Computed values

Within r²SCAN on HSE06 geometries, a Zn–N defect pair (ZnGa–NO) in monoclinic Ga₂O₃ (charge +3, spin 1/2, on the Ga site with 4 O at a mean 1.84 Å and the O site with 3 Ga at a mean 1.91 Å, about Cs symmetry, nucleus: Ga with 4 O at 1.78 to 1.97 Å, 2.64 Å from the atom with the most spin, mean of 2 alike) (remark: the isotropic part lacks core polarization; in a test radical the isotropic part was over 25% off the all-electron value) is found to have an isotropic ⁶⁹Ga hyperfine coupling a of 97.1 MHz and an axial ⁶⁹Ga hyperfine coupling b (A∥ = a + 2b) of 6.31 MHz.

Within LC-ωPBE-D3(BJ)/SMD//B3LYP-D4, Si–O bond cleavage in Si(OH)₃-OSi(OSiH₃)₃ (a cluster model of SiO₂) by H₃PO₄ in aqueous solution (3 extra explicit H2O, [etchant] = 1 M, associative pathway) (remark: this method missed its lab check; the change with temperature is unreliable) is found to have a log10 of the Eyring rate per bond in s⁻¹ (80 °C, 1 mol/L of etchant) of 0.8 and a log10 of the Eyring rate per bond in s⁻¹ (160 °C, 1 mol/L of etchant) of 1.0.

Within HSE06 hybrid DFT, Au on Al's site in alpha-Al2O3 [R-3c] (charge +1, spin 1/2, about C1 symmetry, nucleus: Au with 6 O at 1.97 to 2.16 Å, part of the defect and with the most spin) (remark: transition-metal guests' couplings missed their lab check; the orbital term is left out, and may be large) is found to have a principal ¹⁹⁷Au hyperfine value (smallest in size) of -67.3 MHz, a principal ¹⁹⁷Au hyperfine value (middle in size) of -124 MHz, a principal ¹⁹⁷Au hyperfine value (largest in size) of -126 MHz and a core-polarization part of the isotropic ¹⁹⁷Au hyperfine coupling of -76.6 MHz.

Within r²SCAN+rVV10, the reaction NH3(g) + Cl* → NH2* + HCl(g) (exchange with a surface group; the molecule's H atom bonds to the surface group's Cl atom, and the rest of the molecule stays on the surface) at a surface Ga atom on otherwise clean GaN(101̄0) surface (H adsorbed on a neighbouring N atom, 1.32 nm² slab cell) (remark: not checked against measurements; a higher saddle may lie on the way; the barrier may be largely the molecule's release from another site) is found to have an activation barrier (from the adsorbed state) of 2.93 eV, a transition-state energy (relative to the separated reactants) of 1.03 eV, a reverse barrier (from the adsorbed products) of 0.21 eV and an overall barrier (largest rise from any state to a later one, desorption included) of 3.39 eV.

Within r²SCAN molecular dynamics, the recoil ejection of HfF from the surface of reconstructed bare monoclinic HfO₂(001) with O then replaced by 2 F at 0.9 per nm² (collective outward surface-normal recoil of 23.85 eV on HfF with its co-shared ligands, 6 Hf-O and 1 F-Hf substrate bonds, Hf 1.42 Å below the highest atom, 1.06 nm² cell, 0 K, one trajectory, ejecta = kicked atoms and ligands that came along, less those that separated) is found to have a kinetic energy of the departing fragment along the normal (at 100.01 fs) of 5.83 eV, a kinetic energy of the departing fragment along the normal (at 122.41 fs) of 4.09 eV, a kinetic energy of the departing fragment along the normal (at 149.62 fs) of 3.34 eV, a kinetic energy of the departing fragment along the normal (at 179.3 fs) of 2.40 eV, a kinetic energy of the departing fragment along the normal (at 211.15 fs) of 1.87 eV and a kinetic energy of the departing fragment along the normal (at 259.93 fs) of 0.96 eV.

the aqueous reaction Si(NHSiH₃)(NH₂)₂-NHSiH₃ + H₃PO₄ + H₃O⁺ (Si–N cleavage, silicon nitride cluster model) (associative route in 1 M pre-associated etchant with 3 extra explicit solvent waters) was studied in LC-ωPBE-D3(BJ)/SMD//B3LYP-D4 (remark: this method missed its lab check; probably overstates the barrier, as another protonated group would leave first; ωB97M-V's Si-N barriers are far below those from measured etch rates), where its Gibbs energy barrier at 25 °C (largest rise from the reactants or any minimum reached first) equals 40.7 kJ/mol and its log10 of the Eyring rate per bond in s⁻¹ (25 °C, 1 mol/L of preassociated etchant) equals 5.7.

an O vacancy with added NH near the interface of amorphous SiO2 on amorphous InGaZnO4 (0.3 Å into the amorphous SiO2 from interface 1) was studied in HSE06 hybrid DFT (remark: one site in one model; shallow levels aren't counted; the passivant doesn't stay bonded at the defect; includes a wider rearrangement of the stack; a more oxidized form may be more stable), where its stable charge with the Fermi level at the VBM of amorphous InGaZnO4 equals 6 e and its stable charge with the Fermi level at the CBM of amorphous InGaZnO4 equals 0.00 e.

Within HSE06 ΔSCF on r²SCAN geometries, an In atom (with a share of the trapped electrons; neighbours O at 2.15, 2.22 and 2.33 Å; nearest metal Zn at 3.01 Å; 2.03 Å from the defect) at an O vacancy with one H 4.0 Å away (charge -1; as H on metal; the missing O was bonded to 2 In and 1 Ga; the metals nearest to the vacant site are Zn at 1.7 Å, In at 2.0 Å, In at 2.5 Å, Zn at 3.0 Å and Ga at 3.5 Å) in amorphous InGaZnO4 (cooled at 270 K/ps) (remark: not checked against measurements; a learned potential made the glass; it may ionize in a larger cell; metals trap two of the electrons, and in HSE06 such forms are almost never as stable as charge +1; without the cell's charged background, about 0.2 eV higher per unit of positive charge) is found to have a core-level In 3d binding-energy shift (relative to its element's mean in the defect-free film) of -1.20 eV.

Within HSE06-D3(BJ)//r²SCAN+rVV10, the reaction O-H* + O-Ta(NtBu)(NMe2)2* → (O)2Ta(NtBu)(NMe2)* + HNMe2 (later ligand exchange; following O-H* + Ta(NtBu)(NMe2)3 → O-Ta(NtBu)(NMe2)2* + HNMe2; the grafted Ta is bonded to one O of the surface) on OH-functionalized amorphous SiO₂ (4.1 groups/nm²) (1.45 nm² supercell) (remark: not checked against measurements; one patch of a glass that a learned potential made) is found to have a reaction energy (to the separated products, at the best site found) of 0.29 eV.

Within HSE06 hybrid DFT, an Y–N defect pair (YLa–NO) in A-La₂O₃ (0 charge state, spin-1/2, at the O site with 6 La neighbors at an average distance of 2.73 Å, near-Cs symmetry) is found to have a net spin on all the La atoms of 0.04 electrons, a net spin on all the N atoms of 0.90 electrons, a net spin on all the O atoms of 0.07 electrons and a net spin on all the Y atoms of 0.00 electrons.

Within r²SCAN+rVV10//rev-vdW-DF2, an adlayer of atomic F on Al/Ru-terminated RuAl(110) (1.01 nm² cell) (remark: not checked against measurements; the slab's lower magnetic state isn't used) is found to have a mean formation energy per adsorbate (1.0 per nm², against F2(g)) of -3.72 eV, a mean formation energy per adsorbate (3.9 per nm², against F2(g)) of -3.79 eV, a mean formation energy per adsorbate (5.9 per nm², against F2(g)) of -3.83 eV, a mean formation energy per adsorbate (7.9 per nm², against F2(g)) of -3.77 eV and a mean formation energy per adsorbate (9.9 per nm², against F2(g)) of -3.80 eV.

Within HISS, a Si dangling bond (backed by two Si and one Ge, a model of the Pb1 centre) near the interface of SiO2 on Si0.75Ge0.25(001) strained to Si (1.0 Å into the Si0.75Ge0.25 from interface 1, total charge 0, reaction: Si-H + NH3 → Si-NH2 + H2) (remark: one path at one site in one model; the bonds that change differ from those named; an end point may not be fully relaxed; not checked against measurements) is found to have a reverse barrier of 1.83 eV.